| compound | space group | theory | remark | alloy formation enthalpy from the P63/mmc parent compounds BaZnSn and CaZnSn [meV per atom] |
|---|---|---|---|---|
| BaCa3Zn4Sn4 | C2/m | DFT-r2SCAN | doubtful: it includes the strain energy of another functional's geometry | 15.54 |